At the DFT-PBEsol level, Bi7Pt10O24 [P1] shows a net magnetic moment μ of 0.0 μB per atom.

According to DFT-r2SCAN, Ta6GeSb [Pm-3] has a net magnetic moment μ of 0.0 μB per atom.

At the DFT-r2SCAN level, ReTcB4 [Pmma] shows a net magnetic moment μ of 0.0 μB per atom.

At the DFT-r2SCAN level, Sr3PbO4 [Fmm2] shows a net magnetic moment μ of 0.0 μB per atom.

At the r2SCANh level, ordered Ge0.75Si0.25 [P3m1] shows a net magnetic moment μ of 0.0 μB per atom.

According to DFT-r2SCAN, calcium scandium silicate (Ca3Sc2Si3O12) [Ia-3d] has a net magnetic moment μ of 0.0 μB per atom.

According to r2SCAN+rVV10, NaGaTe2 [I-42d] has a net magnetic moment μ of 0.0 μB per atom.

At the r2SCAN+rVV10 level, Ge2SbAsSe2 [P3m1] shows a net magnetic moment μ of 0.0 μB per atom.

According to r2SCAN+rVV10, ZnGa2Te2Se2 [C2] has a net magnetic moment μ of 0.0 μB per atom.

According to DFT-r2SCAN, MgAl2SnP4 [I-4] has a net magnetic moment μ of 0.0 μB per atom.

According to DFT-r2SCAN, Mg2Ni9Ge8 [P-31m] has a net magnetic moment μ of 0.0 μB per atom.

According to DFT-r2SCAN, Zr3N4 [Cmmm] has a net magnetic moment μ of 0.0 μB per atom.

At the DFT-PBEsol level, Be12SiB6 [Pmm2] shows a net magnetic moment μ of 0.0 μB per atom.

According to DFT-r2SCAN, Sr6Tl2Ga9Al6Ge31 [R32] has a net magnetic moment μ of 0.0 μB per atom.

At the DFT-r2SCAN level, TiNbN2 [R-3m] shows a net magnetic moment μ of 0.0 μB per atom.

According to r2SCAN+rVV10, Zn8Bi3Sb13 [P1] has a net magnetic moment μ of 0.0 μB per atom.

According to DFT-r2SCAN, ScOs3C [Pm-3m] has a net magnetic moment μ of 0.0 μB per atom.

At the DFT-PBEsol level, Ta2CoNi4 [C2/m] shows a net magnetic moment μ of 0.0 μB per atom.

At the r2SCAN+rVV10 level, TlSbSe2 [R-3m] shows a net magnetic moment μ of 0.0 μB per atom.

At the r2SCAN+rVV10 level, MgCuSn [P-6m2] shows a net magnetic moment μ of 0.0 μB per atom.

According to DFT-PBEsol, TiRuSi [P-62m] has a net magnetic moment μ of 0.0 μB per atom.

According to DFT-r2SCAN, GdMnNiCu3 [Amm2] has a net magnetic moment μ of 0.6 μB per atom.

According to HSE06+D3, CdGa2SnP4 [I-42m] has a net magnetic moment μ of 0.0 μB per atom.

According to DFT-r2SCAN, LaNiP2 [Pnma] has a net magnetic moment μ of 0.0 μB per atom.

According to DFT-r2SCAN, TiAuIn [P-4m2] has a net magnetic moment μ of 0.0 μB per atom.

According to DFT-r2SCAN, scandium sesquioxide (Sc2O3) [Pna21] has a net magnetic moment μ of 0.0 μB per atom.

At the DFT-r2SCAN level, Nb3W2Mo4 [P-3m1] shows a net magnetic moment μ of 0.0 μB per atom.

At the DFT-r2SCAN level, scandium oxide fluoride (ScOF) [Pmn21] shows a net magnetic moment μ of 0.0 μB per atom.

At the DFT-r2SCAN level, BaLa2ZnTe4S [I4/mcm] shows a net magnetic moment μ of 0.0 μB per atom.

According to DFT-r2SCAN, trilithium antimonide (Li3Sb) [Fm-3m] has a net magnetic moment μ of 0.0 μB per atom.

At the DFT-r2SCAN level, Ba2YO4 [I4/mmm] shows a net magnetic moment μ of 0.1 μB per atom.

At the DFT-r2SCAN level, Li2BC11 [Pmm2] shows a net magnetic moment μ of 0.0 μB per atom.